crystal, symmetry, case, theory, remark, result
the reaction Ti(NH2)Br2* → TiBr2* + NH2* on N/Ti-terminated TiN(100), -, -, optB88-vdW//rev-vdW-DF2, this method puts whole depositions too far uphill, "energy change of the surface reaction, each species adsorbed on its own 1.15 eV"
Ru2Al3, I4/mmm, "interstitial F, most stable site, F next to 3 Al and 1 Ru", r2SCAN, -, "F vibrational energy ħω (lowest of three modes, frozen host lattice) 15 meV; ħω_2 of F in the frozen host (ω1 ≤ ω2 ≤ ω3) 20 meV; highest of the three localised-mode energies of fluorine (frozen host) 72 meV"